{"formula": "Sr6PtAg2N", "sg": "P21/c", "xc": "r2SCAN", "ρλ along the worst axis [×10⁻¹⁶ Ω m²]": 41.9}
{"formula": "Pd8Ga", "sg": "I4/mmm", "xc": "r2SCAN", "reflectivity (450 nm) [%]": 61, "reflectivity (550 nm) [%]": 65, "reflectivity (633 nm) [%]": 67, "reflectivity (650 nm) [%]": 67}
{"formula": "NiPdSe3", "sg": "P2_1/m", "xc": "r2SCAN", "Ni 3d PDOS at EF (states/eV/Ni atom)": 0.64, "Pd 4d PDOS at EF (states/eV/Pd atom)": 0.23, "Se 4p PDOS at EF (states/eV/Se atom)": 0.36}
{"formula": "CoTa4Te4", "sg": "Pbam", "xc": "r2SCAN+rVV10", "absolute value of the spin moment μS at the Co site (SOC included) [μB]": 0.00}
{"formula": "Ir2GaAl3", "sg": "Pmc2_1", "xc": "r2SCAN", "L*": 72, "CIELAB red-green coordinate a*": 1, "colour coordinate b*": 2, "CIELAB chroma": 3}
{"formula": "LaIrAl11", "sg": "C2/m", "xc": "r2SCAN", "interband imaginary permittivity ε″ at 0.5 eV": 142, "interband imaginary permittivity ε″ at 0.75 eV": 97, "interband imaginary permittivity ε″ at 1 eV": 68, "interband imaginary permittivity ε″ at 1.25 eV": 56, "interband imaginary permittivity ε″ at 1.5 eV": 46, "interband imaginary permittivity ε″ at 2 eV": 29}
{"formula": "C34H42Cl2N2", "sg": "P-1", "xc": "HSE06", "calculated Eg [eV]": 4.70}
{"formula": "Ag2CuPtO4", "sg": "P2/m", "xc": "r2SCAN", "elastic stiffness C46 [GPa]": -0.3}
{"formula": "Na2FeInO4", "sg": "P2/m", "xc": "r2SCAN+U", "average spin moment ms per Fe site including the moments it induces [μB]": 5}
{"formula": "C22H17N", "sg": "C2", "xc": "r2SCAN+rVV10", "elastic stiffness C46 [GPa]": 1.9}
{"formula": "La2Au15Sn2", "sg": "R-3m", "xc": "r2SCAN", "cell volume per atom [A^3/atom]": 20.4}
{"formula": "C4H14CdCl2N2O5S", "sg": "P2_1", "xc": "r2SCAN+rVV10", "Pugh ratio (K/G)": 2.40, "longitudinal elastic wave velocity (vl) [km s⁻¹]": 4.33, "shear sound velocity [km s⁻¹]": 2.24, "Debye velocity [km s⁻¹]": 2.51, "Debye temperature [K]": 349, "minimum lattice thermal conductivity κ_min [W/(m·K)]": 1.1}
{"formula": "C36H42O2", "sg": "P-1", "xc": "r2SCAN+rVV10", "electron band mass [m0]": 2.80}
{"formula": "WRh2Pt", "sg": "I4/mmm", "xc": "r2SCAN", "L*": 84, "CIELAB red-green coordinate a*": -1, "colour coordinate b*": -2, "CIELAB chroma": 2}
{"formula": "Ti2Ta4Si3C3", "sg": "C2/c", "xc": "r2SCAN", "average Bader charge of Ti [e]": 1.49, "average Bader charge of Ta [e]": 1.47, "average Bader charge of Si [e]": -0.98, "average Bader charge of C [e]": -1.97}
{"formula": "SrCdGa3", "sg": "I-4m2", "xc": "r2SCAN", "average QTAIM atomic volume of Sr [Å3]": 19.8, "average QTAIM atomic volume of Cd [Å3]": 23.2, "average QTAIM atomic volume of Ga [Å3]": 22.5}
{"formula": "AgAsO4", "sg": "C2/c", "xc": "r2SCAN", "energy above the ground-state hull [meV atom⁻¹]": 75, "cohesion energy [eV atom⁻¹]": 3.61, "theoretical density [g/cm3]": 4.56}
{"formula": "Cs2AgNpO6", "sg": "I4/mmm", "xc": "r2SCAN", "remark": "Its Ag is formally divalent, but has no moment here. Opposed spins weren't tried, and may lie lower and have a far wider gap, so this state and its values may be false", "cell volume per atom [A^3/atom]": 17.9}
{"formula": "Co2Ni3Rh", "sg": "C2/m", "xc": "r2SCAN", "plasma frequency [eV]": 5.39, "root mean square (RMS) electron velocity on the Fermi surface [×10⁵ m/s]": 3.64, "ρ0λ product [×10⁻¹⁶ Ω m²]": 8.36, "lowest plasma frequency ωp [eV]": 4.85, "largest principal value of ωp [eV]": 6.29, "electrical resistivity times electron mean free path (ρ·λ) for transport along the best axis [×10⁻¹⁶ Ω m²]": 5.44}
{"formula": "C12H16BN6NaS3", "sg": "P-1", "xc": "r2SCAN+rVV10", "shear elastic modulus [GPa]": 6.5, "tensile modulus [GPa]": 16.7, "Poisson's ratio ν": 0.28, "theoretical density [g/cm3]": 1.51, "modulus of hydrostatic compression [GPa]": 12.2, "universal anisotropic index": 2.4}
{"formula": "HfZr14Ti", "sg": "Amm2", "xc": "r2SCAN", "Hf-site Vzz [×10²¹ V/m²]": -4.25, "EFG asymmetry parameter η at the Hf site": 0.15, "modulus of the hafnium nuclear quadrupole coupling e²Qq/h [MHz]": 346, "maximum hafnium nuclear quadrupole resonance (NQR) frequency [MHz]": 74.0, "Ti-site Vzz [×10²¹ V/m²]": 0.60, "EFG asymmetry parameter η at the Ti site": 0.98}
{"formula": "SbICl4", "sg": "P1", "xc": "r2SCAN+rVV10", "average QTAIM atomic volume of Sb [Å3]": 25.1, "average QTAIM atomic volume of I [Å3]": 43.1, "average QTAIM atomic volume of Cl [Å3]": 32.6}
{"formula": "ZrNiZn", "sg": "P-62m", "xc": "r2SCAN", "formation enthalpy [eV atom⁻¹]": -0.45}
{"formula": "K2CeBr2Cl4", "sg": "C2/m", "xc": "r2SCAN+rVV10", "Pugh ratio (K/G)": 3.31, "longitudinal elastic wave velocity (vl) [km s⁻¹]": 2.49, "shear sound velocity [km s⁻¹]": 1.16, "Debye velocity [km s⁻¹]": 1.30, "Debye temperature [K]": 123, "minimum lattice thermal conductivity κ_min [W/(m·K)]": 0.27}
{"formula": "Sc4ZnGa3", "sg": "Pmm2", "xc": "r2SCAN", "average Bader charge of Sc [e]": 1.44, "average Bader charge of Zn [e]": -1.36, "average Bader charge of Ga [e]": -1.47}
{"formula": "Ni3Cu4Ge2", "sg": "P-62m", "xc": "r2SCAN", "NN Cu–Cu separation [Å]": 2.39, "dNN(Cu–Ge) [Å]": 2.41, "dNN(Ni–Ge) [Å]": 2.51}
{"formula": "W2IrPt", "sg": "Pmm2", "xc": "r2SCAN", "shear elastic modulus [GPa]": 192, "tensile modulus [GPa]": 486, "Poisson's ratio ν": 0.26, "theoretical density [g/cm3]": 20.8, "modulus of hydrostatic compression [GPa]": 342, "universal anisotropic index": 0.11}
{"formula": "Cu3SnSeS3", "sg": "Cm", "xc": "r2SCAN", "ρλ along the worst axis [×10⁻¹⁶ Ω m²]": 23.3}
{"formula": "Na2InVF6", "sg": "P1", "xc": "r2SCAN+U", "effective density of states in the valence band at 300 K [cm⁻³]": 2.3e+20, "splitting between the top valence band and the next same-spin band [eV]": 0.12, "energy offset to the valence-band maximum of the other spin channel [eV]": 0.90}
{"formula": "Li3Ca2USe6", "sg": "C2/m", "xc": "r2SCAN", "U 6d electron count per atom (filled states)": 2.7, "U 5f electron count per atom (filled states)": 2.8, "occupied U 5f band center relative to the valence band maximum [eV]": -0.56, "Se 4p electron count per atom (filled states)": 4.9, "occupied Se 4p band center relative to the valence band maximum [eV]": -1.53}
{"formula": "Ba6Te3SI2", "sg": "C2/m", "xc": "r2SCAN+rVV10", "Ba 5d PDOS at EF (states/eV/Ba atom)": 0.63, "Te 5s PDOS at EF (states/eV/Te atom)": 0.002, "Te 5p PDOS at EF (states/eV/Te atom)": 0.040, "S 3p PDOS at EF (states/eV/S atom)": 0.035, "I 5p PDOS at EF (states/eV/I atom)": 0.030}
{"formula": "Pd5InP", "sg": "P4/mmm", "xc": "r2SCAN", "ρλ along the worst axis [×10⁻¹⁶ Ω m²]": 35.9}